crystal	symmetry	case	theory	remark	result
wurtzite gallium nitride	P6$_{3}$mc	substitutional osmium impurity at the gallium site (OsGa), M$_{tot}$ = 1 μ_B at q = +2, M$_{tot}$ = 0 μ_B at q = +1	HISS	-	mass-weighted lattice relaxation ΔQ between the +2 and +1 charge states 1.40 amu^½ Å; maximum displacement of any atom between the q = +2 and q = +1 geometries 0.07 Å
O interstitial near the Si$_{4}$O$_{5}$N$_{2}$–Si(001) interface	-	5.0 Å into the amorphous Si4O5N2 from interface 2, bonded to 1 N + 1 Si at charge 0, bonded to 2 Si at charge -2	DFT-HSE06	one site in one model; a metastable level; not converged with the cell's size; its depth differs with its charge; this method missed its lab check; includes rebonding	1D configuration coordinate offset ΔQ, charge states 0/-1 16.2 amu^½ Å
4H-silicon carbide	-	substitutional beryllium impurity at the carbon site (BeC), at the k site of the C sublattice, magnetization 0 μB (charge state +2) and 1 μB (charge state +1), metastable geometry in charge state +1	DFT-r2SCAN	it has rearranged away from the named sites; one charge is never the lowest (negative U)	mass-weighted lattice relaxation ΔQ between the +2 and +1 charge states 1.63 amu^½ Å; maximum displacement of any atom between the q = +2 and q = +1 geometries 0.18 Å
zinc-blende InP	F-43m	O on P's site, net spin 0 μB at charge +1 and 1 μB at charge 0	DFT-HSE06	-	mass-weighted lattice relaxation ΔQ between the +1 and 0 charge states 1.38 amu^½ Å; maximum displacement of any atom between the q = +1 and q = 0 geometries 0.05 Å
baddeleyite (zirconia)	-	substitutional sulfur impurity at the oxygen site (SO), at the O site with 3 Zr neighbors (average distance 2.09 Å), spin moment 1 μB in the +3 charge state and 0 μB in the +2 charge state, with the +2 charge state in a metastable structure	DD-r2SCAN	it has rearranged away from the named sites; one charge is never the lowest (negative U)	mass-weighted lattice relaxation ΔQ between the +3 and +2 charge states 2.38 amu^½ Å; maximum displacement of any atom between the q = +3 and q = +2 geometries 0.23 Å
beta-silicon nitride	-	substitutional gold impurity at the silicon site (AuSi), total magnetization (μB): 0 for q = -1, 1 for q = -2, metastable minimum for q = -2	DD-r2SCAN	the spin is unsure	mass-weighted lattice relaxation ΔQ between the -1 and -2 charge states 6.86 amu^½ Å; maximum displacement of any atom between the q = -1 and q = -2 geometries 0.52 Å
IGZO	P2/m	oxygen divacancy (VO–VO), cation-ordered structure, O site coordinated by 1 Ga + 3 In (mean distance 2.15 Å) and O site coordinated by 1 Ga + 3 In (mean distance 2.15 Å), total magnetic moment 1 μB for q = +3 and 0 μB for q = +2	DD-r2SCAN	one charge is never the lowest (negative U)	mass-weighted lattice relaxation ΔQ between the +3 and +2 charge states 5.47 amu^½ Å; maximum displacement of any atom between the q = +3 and q = +2 geometries 0.21 Å
alpha-quartz silica	-	substitutional osmium impurity at the silicon site (OsSi), total magnetization (μB): 0 for q = 0, 1 for q = -1, metastable minimum for q = -1	HISS	the spin is unsure; a lower electronic state was found	mass-weighted lattice relaxation ΔQ between the 0 and -1 charge states 5.93 amu^½ Å; maximum displacement of any atom between the q = 0 and q = -1 geometries 0.55 Å
beta-Ga2O3	C2/m	vacancy of Ga, on the Ga site with 4 O neighbours at a mean 1.84 Å, net spin 1 μB at charge 0 and 2 μB at charge -1, in a metastable form at charge 0	HISS	one charge is never the lowest (negative U); may be a broken-symmetry spin state	mass-weighted lattice relaxation ΔQ between the 0 and -1 charge states 2.83 amu^½ Å; maximum displacement of any atom between the q = 0 and q = -1 geometries 0.24 Å
diamond cubic Si	Fd-3m	interstitial Fe next to interstitial H, net spin 2 μB at charge +1 and 3 μB at charge 0, in a metastable form at charge +1	DFT-r2SCAN	the spin is unsure	mass-weighted lattice relaxation ΔQ between the +1 and 0 charge states 1.01 amu^½ Å; maximum displacement of any atom between the q = +1 and q = 0 geometries 0.11 Å
zinc blende SiGe	-	substitutional nitrogen impurity at the silicon site (NSi), atomically ordered alloy, net magnetization 0 μB/cell (q = +1), 1 μB/cell (q = 0)	DFT-r2SCAN	-	mass-weighted lattice relaxation ΔQ between the +1 and 0 charge states 0.66 amu^½ Å; maximum displacement of any atom between the q = +1 and q = 0 geometries 0.02 Å
an O vacancy near the interface of HfO2/SiO2 on Si(110)	-	1.0 Å into the amorphous SiO2 from interface 2, the first interface of SiO2 with HfO2, at a site bonded to 2 Hf + 1 Si	DFT-HSE06	one site in one model; a metastable level; includes a wider rearrangement of the stack; this method missed its lab check; includes rebonding	1D configuration coordinate offset ΔQ, charge states +2/+1 13.7 amu^½ Å
monoclinic hafnium oxide	-	substitutional sulfur impurity at the oxygen site (SO), oxygen site having 3 hafnium neighbours, mean distance 2.08 Å, excess of spin-up over spin-down worth 1 μB at charge +3 and 0 μB at charge +2	HISS	it has rearranged away from the named sites; one charge is never the lowest (negative U)	mass-weighted lattice relaxation ΔQ between the +3 and +2 charge states 5.08 amu^½ Å; maximum displacement of any atom between the q = +3 and q = +2 geometries 0.46 Å
missing O atom near the interface of amorphous Al$_{2}$O$_{3}$ with amorphous InGaZn$_{4}$O$_{7}$	-	3.0 Å deep in the a-Al$_{2}$O$_{3}$ layer measured from interface 2, bonded to 3 Al	DFT-HSE06	one site in one model; one charge is only metastable; includes a wider rearrangement of the stack; not converged with the cell's size; a lower structure may be missing; this method missed its lab check; includes rebonding	1D configuration coordinate offset ΔQ, charge states +2/0 17.9 amu^½ Å
cubic boron arsenide	-	substitutional cobalt impurity at the boron site (CoB), M$_{tot}$ = 2 μ_B at q = 0, M$_{tot}$ = 3 μ_B at q = -1	DD-r2SCAN	-	mass-weighted lattice relaxation ΔQ between the 0 and -1 charge states 1.16 amu^½ Å; maximum displacement of any atom between the q = 0 and q = -1 geometries 0.05 Å
zircon-type hafnium silicate	-	interstitial hydrogen atom (H$_{i}$), M$_{tot}$ = 0 μ_B at q = +1, M$_{tot}$ = 1 μ_B at q = 0	DFT-HSE06	one charge is never the lowest (negative U)	mass-weighted lattice relaxation ΔQ between the +1 and 0 charge states 3.55 amu^½ Å; maximum displacement of any atom between the q = +1 and q = 0 geometries 0.78 Å